Computed values

According to r²SCAN, CuCr4Se8 (F-43m) has a magnetic moment per atom of 0.78 μ_B/atom.